Computed values

Formula & Space group & Case & Theory & Electron affinity [eV] \\
\hline
β-CrPO$_4$(112) surface & Cmcm & top layer O, then O, from the bulk band edges & r²SCAN+U & 5.09 \\